DFT results

Within harmonic transition-state theory on optB88-vdW//rev-vdW-DF2, Mo(C6H6)(CO)3* → Mo(CO)3* + C6H6* on Mo(110) precovered with 11.4 O atoms/nm² (1.75 nm² cell) (remark: the same calculation in rev-vdW-DF2 missed its lab check on clean surfaces' barriers; the layer rearranges into a higher form than its reference, and a lower one may exist; the layer has a lower arrangement that the search missed; the surface itself rearranges; only an estimate, as no saddle converged) is found to have a decadic logarithm of the forward rate coefficient in s⁻¹ at 200 °C of -11.1, a decadic logarithm of the forward rate coefficient in s⁻¹ at 300 °C of -6.9, a decadic logarithm of the forward rate coefficient in s⁻¹ at 400 °C of -3.8 and a log10 of the reverse rate coefficient in s⁻¹ per surface site at 300 °C, for unit coverages of the reacting species of -8.1.
the reaction Al(CH3)3* → Al(CH3)2* + CH3* on Al-terminated θ-CuAl2(001) precovered with 2.2 hfac per nm² (1.83 nm² cell, hfac: hexafluoroacetylacetonate) was studied in harmonic transition-state theory on r2SCAN+rVV10//rev-vdW-DF2 (remark: the same calculation in rev-vdW-DF2 missed its lab check on clean surfaces' barriers; the layer rearranges into a lower form than its reference; the surface itself rearranges; counts from the reactant's rearranged layer; the search may have missed a lower arrangement of the layer; may be too fast, as any rise to the separated fragments isn't counted), where its decadic logarithm of the forward rate coefficient in s⁻¹ at 200 °C equals 5.7, its decadic logarithm of the forward rate coefficient in s⁻¹ at 300 °C equals 6.5 and its decadic logarithm of the forward rate coefficient in s⁻¹ at 400 °C equals 7.1.
the reaction C2* → 2 C* on Co/Si-terminated CoSi(100) precovered with 15.4 Si per nm² (1.17 nm² cell) was studied in harmonic transition-state theory on r2SCAN+rVV10//rev-vdW-DF2 (remark: the same calculation in rev-vdW-DF2 missed its lab check on clean surfaces' barriers; the surface itself rearranges; the layer rearranges into a higher form than its reference, and a lower one may exist; the slab's lower magnetic state isn't used), where its decadic logarithm of the forward rate coefficient in s⁻¹ at 200 °C equals -1.0, its decadic logarithm of the forward rate coefficient in s⁻¹ at 300 °C equals 1.5, its decadic logarithm of the forward rate coefficient in s⁻¹ at 400 °C equals 3.2 and its log10 of the reverse rate coefficient in s⁻¹ per surface site at 300 °C, for unit coverages of the reacting species equals -5.4.
Within harmonic transition-state theory on RPBE//rev-vdW-DF2, the reaction (Cp)* → cyclo[CCHCHCHCH]* + H* on Si-terminated PtSi(011) (axes b < a < c) (remark: no saddle, as the path falls straight to the products) is found to have a decadic logarithm of the forward rate coefficient in s⁻¹ at 200 °C of 2.0, a decadic logarithm of the forward rate coefficient in s⁻¹ at 300 °C of 4.1, a decadic logarithm of the forward rate coefficient in s⁻¹ at 400 °C of 5.5 and a log10 of the reverse rate coefficient in s⁻¹ per surface site at 300 °C, for unit coverages of the reacting species of 0.4.
the reaction Ru(EtCp)(dmpd)* → Ru(cyclo[C(CHCH3)CHCHCHCH])(dmpd)* + H* on Ru(0001) precovered with 3.8 NH per nm² (1.59 nm² cell, dmpd: 2,4-dimethylpentadienyl) was studied in harmonic transition-state theory on optB88-vdW//rev-vdW-DF2 (remark: the same calculation in rev-vdW-DF2 missed its lab check on clean surfaces' barriers; may be too fast, as any rise to the separated fragments isn't counted), where its decadic logarithm of the forward rate coefficient in s⁻¹ at 200 °C equals 6.7, its decadic logarithm of the forward rate coefficient in s⁻¹ at 300 °C equals 7.9 and its decadic logarithm of the forward rate coefficient in s⁻¹ at 400 °C equals 8.7.
dissociation of adsorbed SiFI3 into SiI3* and F* on Si-terminated NiSi2(111) was studied in harmonic transition-state theory on RPBE//rev-vdW-DF2 (remark: the path may rise further; only an estimate, as no saddle converged; the reactant is unbound in this method, so this means little), where its decadic logarithm of the forward rate coefficient in s⁻¹ at 200 °C equals 7.9, its decadic logarithm of the forward rate coefficient in s⁻¹ at 300 °C equals 8.7 and its decadic logarithm of the forward rate coefficient in s⁻¹ at 400 °C equals 9.3.
H atom transfer from adsorbed CH3CHCHC to the Si-terminated C54-TiSi2(111) surface, leaving CH2CHCHC* was studied in harmonic transition-state theory on optB88-vdW//rev-vdW-DF2 (remark: the same calculation in rev-vdW-DF2 missed its lab check on barriers; the surface itself rearranges), where its decadic logarithm of the forward rate coefficient in s⁻¹ at 200 °C equals 1.6, its decadic logarithm of the forward rate coefficient in s⁻¹ at 300 °C equals 3.6, its decadic logarithm of the forward rate coefficient in s⁻¹ at 400 °C equals 5.0 and its log10 of the reverse rate coefficient in s⁻¹ per surface site at 300 °C, for unit coverages of the reacting species equals 4.5.
Within harmonic transition-state theory on RPBE//rev-vdW-DF2, the elementary step SiH2I2* → SiH2I* + I* on the Ru/Si-terminated (110) surface of RuSi in the CsCl structure type (remark: it probably has a faster way to split; only an estimate, as no saddle converged) is found to have a decadic logarithm of the forward rate coefficient in s⁻¹ at 200 °C of 10.5, a decadic logarithm of the forward rate coefficient in s⁻¹ at 300 °C of 10.9, a decadic logarithm of the forward rate coefficient in s⁻¹ at 400 °C of 11.2, a log10 of the reverse rate coefficient in s⁻¹ per surface site at 300 °C, for unit coverages of the reacting species of 6.9 and a log10 of the reactive sticking coefficient at 300 °C of -0.1.
the decomposition of NHN* into NH* and N* over Hf/N-terminated HfN(100) was studied in harmonic transition-state theory on r2SCAN+rVV10//rev-vdW-DF2 (remark: the same calculation in rev-vdW-DF2 missed its lab check on barriers; the program warned about an electronic state; only an estimate, as no saddle converged), where its decadic logarithm of the forward rate coefficient in s⁻¹ at 200 °C equals 2.0, its decadic logarithm of the forward rate coefficient in s⁻¹ at 300 °C equals 4.0, its decadic logarithm of the forward rate coefficient in s⁻¹ at 400 °C equals 5.4 and its log10 of the reverse rate coefficient in s⁻¹ per surface site at 300 °C, for unit coverages of the reacting species equals 1.6.
the elementary step HCO* + * → CH* + O* on Ni(111) was studied in harmonic transition-state theory on rev-vdW-DF2 (remark: this method missed its lab check on barriers), where its decadic logarithm of the forward rate coefficient in s⁻¹ at 200 °C equals 2.9, its decadic logarithm of the forward rate coefficient in s⁻¹ at 300 °C equals 4.6, its decadic logarithm of the forward rate coefficient in s⁻¹ at 400 °C equals 5.8 and its log10 of the reverse rate coefficient in s⁻¹ per surface site at 300 °C, for unit coverages of the reacting species equals 0.5.
conversion of the ring species cyclo[CH2CH2CH2CH2CH2CH]* to cyclo[CH2CH2CH2CH2CHCH]* with release of H* onto Rh(211) was studied in harmonic transition-state theory on rev-vdW-DF2 (remark: this method missed its lab check on barriers), where its decadic logarithm of the forward rate coefficient in s⁻¹ at 200 °C equals 12.6, its decadic logarithm of the forward rate coefficient in s⁻¹ at 300 °C equals 12.7, its decadic logarithm of the forward rate coefficient in s⁻¹ at 400 °C equals 12.8 and its log10 of the reverse rate coefficient in s⁻¹ per surface site at 300 °C, for unit coverages of the reacting species equals 6.4.
the reaction MoI4* + SiH3* → MoI3* + SiH3I* on Si-terminated hexagonal MoSi2(10-11) was studied in harmonic transition-state theory on optB88-vdW//rev-vdW-DF2 (remark: the same calculation in rev-vdW-DF2 missed its lab check on barriers; the surface itself rearranges; close to its periodic image, so may depend on the cell's size; only an estimate, as no saddle converged; further bonds break past the saddle), where its log₁₀(k_1/s⁻¹), forward step, per site with θ = 1 for each adsorbed reactant, T = 200 °C equals -1.3, its log₁₀(k_1/s⁻¹), forward step, per site with θ = 1 for each adsorbed reactant, T = 300 °C equals 1.2, its log₁₀(k_1/s⁻¹), forward step, per site with θ = 1 for each adsorbed reactant, T = 400 °C equals 2.9 and its log10 of the reverse rate coefficient in s⁻¹ per surface site at 300 °C, for unit coverages of the reacting species equals 3.7.
Within harmonic transition-state theory on RPBE//rev-vdW-DF2, dissociation of adsorbed (CH3)3CN into CH3C(CH2)(CH3)N* and H* on Si-terminated TaSi2(10-12) (remark: the surface itself rearranges) is found to have a decadic logarithm of the forward rate coefficient in s⁻¹ at 200 °C of -5.6, a decadic logarithm of the forward rate coefficient in s⁻¹ at 300 °C of -2.4, a decadic logarithm of the forward rate coefficient in s⁻¹ at 400 °C of -0.2 and a log10 of the reverse rate coefficient in s⁻¹ per surface site at 300 °C, for unit coverages of the reacting species of -4.3.
dissociative splitting of B2(ads) to 2 B(ads) over Si-terminated CoSi2 (111) was studied in harmonic transition-state theory on optB88-vdW//rev-vdW-DF2 (remark: the same calculation in rev-vdW-DF2 missed its lab check on barriers; the saddle has no imaginary mode on a rigid slab; the barrier may be too low, as DFT didn't follow the whole path), where its decadic logarithm of the forward rate coefficient in s⁻¹ at 200 °C equals -3.5, its decadic logarithm of the forward rate coefficient in s⁻¹ at 300 °C equals -0.6, its decadic logarithm of the forward rate coefficient in s⁻¹ at 400 °C equals 1.4 and its log10 of the reverse rate coefficient in s⁻¹ per surface site at 300 °C, for unit coverages of the reacting species equals 6.6.
Within harmonic transition-state theory on r2SCAN+rVV10//rev-vdW-DF2, formation of cyclo[CH(SiI2)CHCHCHCH]* and I* from cyclo[CH(SiI3)CHCHCHCH]* on the NiSi(111) facet with Ni/Si termination (remark: the same calculation in rev-vdW-DF2 missed its lab check on barriers) is found to have a decadic logarithm of the forward rate coefficient in s⁻¹ at 200 °C of 8.2, a decadic logarithm of the forward rate coefficient in s⁻¹ at 300 °C of 9.0, a decadic logarithm of the forward rate coefficient in s⁻¹ at 400 °C of 9.5, a log10 of the reverse rate coefficient in s⁻¹ per surface site at 300 °C, for unit coverages of the reacting species of -5.3 and a log10 of the reactive sticking coefficient at 300 °C of 0.0.
Within harmonic transition-state theory on RPBE//rev-vdW-DF2, the surface step CHCHCHCHCO* + O* → CCHCHCHCO* + OH* on the (0001) face of cobalt is found to have a log₁₀(k_1/s⁻¹), forward step, per site with θ = 1 for each adsorbed reactant, T = 200 °C of 2.0, a log₁₀(k_1/s⁻¹), forward step, per site with θ = 1 for each adsorbed reactant, T = 300 °C of 4.0, a log₁₀(k_1/s⁻¹), forward step, per site with θ = 1 for each adsorbed reactant, T = 400 °C of 5.4 and a log10 of the reverse rate coefficient in s⁻¹ per surface site at 300 °C, for unit coverages of the reacting species of 5.2.
Within harmonic transition-state theory on rev-vdW-DF2, the elementary step C2H5* + * → CH3* + CH2* on Al-terminated Al3Ta(110) (remark: this method missed its lab check on barriers) is found to have a decadic logarithm of the forward rate coefficient in s⁻¹ at 200 °C of -7.6, a decadic logarithm of the forward rate coefficient in s⁻¹ at 300 °C of -4.0, a decadic logarithm of the forward rate coefficient in s⁻¹ at 400 °C of -1.4 and a log10 of the reverse rate coefficient in s⁻¹ per surface site at 300 °C, for unit coverages of the reacting species of -3.6.
Within harmonic transition-state theory on RPBE//rev-vdW-DF2, dissociation of adsorbed CH3N into CH2N* and H* on Si-terminated NbSi2(10-12) (remark: the surface itself rearranges) is found to have a decadic logarithm of the forward rate coefficient in s⁻¹ at 200 °C of 3.0, a decadic logarithm of the forward rate coefficient in s⁻¹ at 300 °C of 4.7, a decadic logarithm of the forward rate coefficient in s⁻¹ at 400 °C of 6.0 and a log10 of the reverse rate coefficient in s⁻¹ per surface site at 300 °C, for unit coverages of the reacting species of 7.4.
the reaction Si(CH3)2(OC(CH3)(CHC(CH3)(O)))* → acac* + Si(CH3)2* on Ir(111) (acac: acetylacetonate) was studied in harmonic transition-state theory on rev-vdW-DF2 (remark: this method missed its lab check on barriers), where its decadic logarithm of the forward rate coefficient in s⁻¹ at 200 °C equals 5.9, its decadic logarithm of the forward rate coefficient in s⁻¹ at 300 °C equals 7.1, its decadic logarithm of the forward rate coefficient in s⁻¹ at 400 °C equals 8.0 and its log10 of the reverse rate coefficient in s⁻¹ per surface site at 300 °C, for unit coverages of the reacting species equals 8.2.
the reaction CHNCH2CH2N* → NCH2CH2N* + CH* on Al/Ni-terminated NiAl(110) was studied in harmonic transition-state theory on r2SCAN+rVV10//rev-vdW-DF2 (remark: the same calculation in rev-vdW-DF2 missed its lab check on barriers), where its decadic logarithm of the forward rate coefficient in s⁻¹ at 200 °C equals 2.9, its decadic logarithm of the forward rate coefficient in s⁻¹ at 300 °C equals 4.8, its decadic logarithm of the forward rate coefficient in s⁻¹ at 400 °C equals 6.1 and its log10 of the reverse rate coefficient in s⁻¹ per surface site at 300 °C, for unit coverages of the reacting species equals 2.1.
the decomposition of adsorbed CH2NH to adsorbed CHNH and adsorbed H on the nitrogen-terminated (10-11) face of ε-TaN was studied in harmonic transition-state theory on r2SCAN+rVV10//rev-vdW-DF2 (remark: the same calculation in rev-vdW-DF2 missed its lab check on barriers), where its decadic logarithm of the forward rate coefficient in s⁻¹ at 200 °C equals 7.4, its decadic logarithm of the forward rate coefficient in s⁻¹ at 300 °C equals 8.3, its decadic logarithm of the forward rate coefficient in s⁻¹ at 400 °C equals 9.0, its log10 of the reverse rate coefficient in s⁻¹ per surface site at 300 °C, for unit coverages of the reacting species equals 1.6 and its log10 of the reactive sticking coefficient at 300 °C equals 0.0.
the formation of SiCl2* and Me-amd* from SiCl2N(C(CH3)(NCH3))(CH3)* on the Si-terminated (011) facet of RhSi in the MnP structure (indexed with b < a < c) (Me-amd: N,N'-dimethylacetamidinate) was studied in harmonic transition-state theory on r2SCAN+rVV10//rev-vdW-DF2 (remark: the same calculation in rev-vdW-DF2 missed its lab check on barriers), where its decadic logarithm of the forward rate coefficient in s⁻¹ at 200 °C equals 5.6, its decadic logarithm of the forward rate coefficient in s⁻¹ at 300 °C equals 6.8, its decadic logarithm of the forward rate coefficient in s⁻¹ at 400 °C equals 7.7 and its log10 of the reverse rate coefficient in s⁻¹ per surface site at 300 °C, for unit coverages of the reacting species equals 5.9.
Within harmonic transition-state theory on optB88-vdW//rev-vdW-DF2, dissociation of adsorbed AlBrI3 into AlBrI2* and I* on Al-terminated Al3Ti(110) (remark: the same calculation in rev-vdW-DF2 missed its lab check on barriers) is found to have a decadic logarithm of the forward rate coefficient in s⁻¹ at 200 °C of 4.3, a decadic logarithm of the forward rate coefficient in s⁻¹ at 300 °C of 5.7, a decadic logarithm of the forward rate coefficient in s⁻¹ at 400 °C of 6.8 and a log10 of the reverse rate coefficient in s⁻¹ per surface site at 300 °C, for unit coverages of the reacting species of -2.0.
the elementary step Mo(NH)Cl3* + H* → Mo(NH)Cl2* + HCl* on β-Mo2N(001) with mixed Mo/N termination was studied in harmonic transition-state theory on rev-vdW-DF2 (remark: this method missed its lab check on barriers; the program warned about an electronic state; the saddle is mainly another motion than the bond's breaking), where its log₁₀(k_1/s⁻¹), forward step, per site with θ = 1 for each adsorbed reactant, T = 200 °C equals -14.8, its log₁₀(k_1/s⁻¹), forward step, per site with θ = 1 for each adsorbed reactant, T = 300 °C equals -9.7, its log₁₀(k_1/s⁻¹), forward step, per site with θ = 1 for each adsorbed reactant, T = 400 °C equals -6.0 and its log10 of the reverse rate coefficient in s⁻¹ per surface site at 300 °C, for unit coverages of the reacting species equals 7.7.
the transfer of one CH3CH(CH2)CH3 ligand from adsorbed Al(CH3CH(CH2)CH3)2Cl to the Al/Rh-terminated RhAl(110) surface to leave adsorbed Al(CH3CH(CH2)CH3)Cl was studied in harmonic transition-state theory on r2SCAN+rVV10//rev-vdW-DF2 (remark: the same calculation in rev-vdW-DF2 missed its lab check on barriers; an adsorbate has partly split), where its decadic logarithm of the forward rate coefficient in s⁻¹ at 200 °C equals 6.3, its decadic logarithm of the forward rate coefficient in s⁻¹ at 300 °C equals 7.5 and its decadic logarithm of the forward rate coefficient in s⁻¹ at 400 °C equals 8.3.
Within harmonic transition-state theory on RPBE//rev-vdW-DF2, the reaction NiCp2* → Ni(Cp)* + (Cp)* on Ni-terminated δ-Ni2Si(100) (axes b < a < c) (remark: DFT didn't follow the whole path; the saddle is mainly another motion than the bond's breaking) is found to have a decadic logarithm of the forward rate coefficient in s⁻¹ at 200 °C of 2.0, a decadic logarithm of the forward rate coefficient in s⁻¹ at 300 °C of 3.9, a decadic logarithm of the forward rate coefficient in s⁻¹ at 400 °C of 5.2, a log10 of the reverse rate coefficient in s⁻¹ per surface site at 300 °C, for unit coverages of the reacting species of -10.4 and a log10 of the reactive sticking coefficient at 300 °C of -10.8.